DFT results

Compound  Case  Method  Si(central)–C(leaving) Wiberg index  Partial charge on the central Si from IAO population analysis [e]  Leaving C atom charge (IAO) [e]  Wiberg bond order (WBO) of the new silicon–fluorine bond
intermediate in the aqueous cleavage of the Si-C bond of Si(OH)3-CH3 (a cluster model of a low-k organosilicate) by F⁻  4 further explicit waters, etchant at 1 mol/L, associative path; at this point: adduct  ωB97M-V/SMD//B3LYP-D4  0.76  1.81  -0.93  0.38